Crystal & Symmetry & Case & Functional & Remark & Work function [eV] & expt. \\
\hline
vanadium disilicide (VSi₂) & P6₂22 & (112̄2)-oriented surface, outer planes as cut: VSi2/Si/VSi/VSi2 at depths of 0.0/1.2/1.3/1.6 Å & RPBE//rev-vdW-DF2 & not checked against measurements & 4.31 & VSi2 (P6222): work function 3.2 eV (298 K) \\
copper dialuminide (CuAl₂) & I4/mcm & (101)-oriented surface, outer planes as cut: Al/Cu/Al/Al at depths of 0.0/0.3/0.7/1.9 Å, axes: 6.0 × 6.0 × 4.9 Å & RPBE//rev-vdW-DF2 & not checked against measurements & 4.43 & - \\
ruthenium (Ru) & P6₃/mmc & (0001)-oriented surface & RPBE//rev-vdW-DF2 & not checked against measurements & 4.82 & Ru (hcp, P63/mmc): work function 5.4 eV (single crystal, (0001) face) \\
cobalt disilicide (CoSi₂) & Fm3̄m & (111)-oriented surface, outer planes as cut: Si/Si/Co/Si at depths of 0.0/1.5/2.3/3.1 Å & optB88-vdW//rev-vdW-DF2 & not checked against measurements & 5.60 & CoSi2 (Fm-3m): work function 4.4 eV (approximate mid-value of reported values) \\
Cu(100) with 25% of its top-layer atoms replaced by Al & - & - & PBEsol & the added element's arrangement is assumed & 4.62 & - \\
rhodium metal (Rh) & Fm3̄m & (11 -1 1) surface, unreconstructed (100) vicinal & RPBE on rescaled PBEsol geometries & not checked against measurements & 4.80 & - \\
bare Au(111) & - & - & r²SCAN+rVV10 & the real surface's reconstruction is left out & 5.26 & - \\
tantalum disilicide (TaSi₂) & P6₄22 & (101̄0)-oriented surface, outer planes as cut: Ta/Si2/Si/Ta2 at depths of 0.0/0.7/1.3/2.1 Å & RPBE//rev-vdW-DF2 & not checked against measurements & 3.69 & TaSi2 (P6222): work function 4.71 eV (298 K) \\